First-principles data

LiRh<sub>3</sub>Ga<sub>2</sub> (P-3m1), neutral point defect V<sub>Li</sub>
functional: DFT-r2SCAN
vacancy-induced change in total magnetic moment: 0.00 μB